Simulation summary

DFT (r2SCAN) gives Zr4Ag3Zn3Al6 (R32) (no spin) a heat of formation of -0.37 eV atom⁻¹.

r2SCAN+rVV10 gives scandium fluoride (ScF3) (No. 65) a heat of formation of -4.22 eV atom⁻¹. When ScF3 (Pm-3m) is measured, the formation enthalpy is -389.4 kcal/mol, or -4.222 eV/atom (298 K).